We ran OFR2 on Pb7Ge4Si (P3m1) and found that its density of states within about 0.4 eV of the Fermi level is 0.361 states/eV per atom.
When CuO (C2/c) is measured, the formation enthalpy is -155.9 kJ/mol, or -0.8079 eV/atom (298 K). When CuO (P42/mmc) is calculated with RPA@r²SCAN, the formation energy is -0.67 eV per atom.